Task: estimate the GGA-PBEsol result for the C_N defect in tetragonal Ca2InIrN (P4/mmm) (1 of 6 replaced).
Answer: substitution energy E_sub 1.12 eV

Q: What does rVV10+SOC give for Al substituting for Si (site 5 of 5) in TiW4Si10 (I4/mmm) (10% Al)?
A: The density of electronic states g(E) within roughly 0.4 eV on either side of the Fermi level is 0.305 states/eV per atom.

Task: estimate the GGA-PBEsol result for the (10-10) facet of trigonal AgAl2Au2La (P-3m1) (film thickness 11.5 Å).
Answer: theoretical bandgap energy 0.00 eV

Task: estimate the r²SCAN result for the Bi_S defect (site 2 of 2) in a sheet of S5SeSn3 (1 of 20 replaced).
Answer: substitution energy E_sub 2.46 eV